Computed values

According to PBEsol on HSE06 geometries, the B–As complex (B_C–As_Si) in 4H-silicon carbide (4H polytype, charge +1, spin 1/2, on the quasi-cubic site of C and the quasi-cubic site of Si, about C1 symmetry, nucleus: C with 4 Si at 1.89 to 1.91 Å, 3.07 Å from the atom with the most spin, mean of 2 alike) (remark: probably depends on the cell's size) has an isotropic ¹³C hyperfine coupling constant of 7.67 MHz, a b(¹³C) (where A∥ = a + 2b) of 8.37 MHz and a ∫(ρ↑ − ρ↓) dV over the atom's Voronoi cell of 0.078 electrons. According to r²SCAN on HSE06 geometries, the S–Mg complex (S_C–Mg_C) in carbon (C) [Fd-3m] (charge -1, spin 1/2, about Cs symmetry, nucleus: C with 4 C at 1.54 to 1.55 Å, 3.07 Å from the atom with the most spin) (remark: this charge is never the stable one; probably depends on the cell's size; in a test radical the isotropic part was over 25% off the all-electron value) has an isotropic ¹³C hyperfine coupling constant of 34.1 MHz and a b(¹³C) (where A∥ = a + 2b) of 0.95 MHz.